DFT results

Calculations on Ni8Pd (I4/mmm) with r2SCAN meta-GGA yield a bulk elastic modulus of 214 GPa.
Calculations on TaRu3B (Pm-3m, no. 221) with r2SCAN meta-GGA yield a bulk elastic modulus of 295 GPa.